DFT results

BeHgS₂ in Pna2₁, orthorhombic, (1 0 0) facet, 16.0 Å slab by GGA-PBEsol → electron affinity 4.3 eV
chalcopyrite zinc germanium phosphide by r²SCAN → lattice constant a 5.447 Å, lattice constant c 10.73 Å, density 4.172 g/cm³, mean distance to the nearest neighbour 2.340 Å, mean distance from P to its 4 nearest neighbours 2.347 Å; vs experiment: a = 5.465, c = 10.708 Å (chalcopyrite, single crystal), density 4.17 g/cm³ (chalcopyrite)
Rb2In2As2O in C2/m by mTASK (remark: doubtful) → hole mass (harmonic mean over directions) 0.724 m_e
Sc₃Ni₄Ge₄ in Immm, orthorhombic, Si on the Ge site (9-fold site), sublattice concentration 1/12 by r²SCAN → density of states within about 0.4 eV of the Fermi level 0.513 states/eV per atom
MoCo₂, (001) surface slab, approximately 8 Å in thickness, {0001}-oriented in the parent hexagonal frame, aluminum in place of the outermost cobalt by vdW-DF2 → density of states within about 0.2 eV of the Fermi level 1.037 states/eV per atom, spin polarisation near the Fermi level -7.13 %, largest spin moment on one atom 0.436 μB
Pt₅Pd₄ in Immm, orthorhombic, (0 0 1) facet, 5.8 Å slab by r²SCAN → work function 5.5 eV
Pt₃Au in Pmmm, orthorhombic by HSE06 (remark: doubtful: it includes the strain energy of another functional's geometry) → formation energy 0.0 eV/atom
Mg₄In₂N in I4₁/amd, tetragonal, neutral Mg vacancy (11-fold site), 28-atom supercell by WC → density of states within about 0.4 eV of the Fermi level 0.261 states/eV per atom
Cu₁₀Sn₃ in P6₃/m, hexagonal by vdW-DF-C09 → density of states within about 0.4 eV of the Fermi level 0.224 states/eV per atom
CsPb₂F₅ in I4/mmm, tetragonal, (1 0 0) facet, 9.4 Å slab by HSEsol (remark: doubtful: the cells may differ in a second way, such as a distortion that only some of them made, so their differences needn't come from the stated change) → theoretical band gap 5.4 eV
La₂PdZn₄Ga₃ in P-4m2, tetragonal, neutral Ga on the La site, 30-atom simulation cell, with respect to the elemental phases by r²SCAN+SOC (remark: doubtful: it includes the strain energy of another functional's geometry) → formation energy 3.7 eV
TiTaWMo in F-43m by r²SCAN → lattice constant a 6.386 Å
CdIn₄Sb₄S in R3m, rhombohedral, (11-20) facet, 9.1 Å slab by r²SCAN+D3(BJ)-ATM → electron affinity 3.7 eV
low-cristobalite aluminum phosphate, Pb on the Al site, sublattice concentration 1/4 by r²SCAN → net spin moment of the cell 1 μB, largest spin moment on one atom 0.218 μB
gadolinium vanadate in I4₁/amd, tetragonal, Ir on the vanadium site, sublattice concentration 1/6 by GGA-PBEsol → lattice constant a 7.197 Å, lattice constant c 6.355 Å, mean distance from the doped site to its 4 nearest neighbours 1.838 Å, change in volume per atom 1.269 %
MgPd2Ga in Fm-3m, neutral Ga-on-Mg antisite, 32-atom cell, from the pure elements by HSE06 (remark: doubtful: it includes the strain energy of another functional's geometry) → formation energy 0.4 eV
BaMg₂Sn₂ in P4/nmm, tetragonal, (1 0 0) facet, 4.9 Å slab by r²SCAN → theoretical band gap 0.0 eV
Sr₃Al₂SnO₉ in P-3m1, trigonal by HSE06 → formation energy -2.4 eV/atom
Sr₂SbBr in R-3m, rhombohedral, neutral Sb vacancy, 28-atom supercell by r²SCAN → theoretical gap between filled and empty levels 0.000 eV
Ag₇Al₃ in P-1, triclinic by PET-MAD-S 1.6 (machine-learned potential) → shear modulus (Hill average) 19.91 GPa, Young's modulus (Hill average) 55.57 GPa, Poisson's ratio (Hill average) 0.395, longitudinal speed of sound in a polycrystal 3.705 km/s, transverse speed of sound in a polycrystal 1.542 km/s, elastic Debye temperature 203.7 K
Ca2GeS4 in P21, N substituting for S (site 3 of 4), 1 in 16 by GGA-PBEsol → net spin moment of the cell 1 μB, largest spin moment on one atom 0.472 μB
Sc2BiSe in R3m by HSE06 → density of states within about 0.2 eV of the Fermi level 0.438 states/eV per atom, mean Fermi velocity 4.498 10⁵ m/s
GeBi₄Te₇ in P-3m1, trigonal, Ni on the Bi site (site 2 of 2), sublattice concentration 1/12 by r²SCAN (remark: doubtful: it includes the strain energy of another functional's geometry) → substitution energy 1.4 eV
MoAl₅ in P6₃22, hexagonal, W on the Mo site, sublattice concentration 1/6 by HISS → density of states within about 0.4 eV of the Fermi level 0.144 states/eV per atom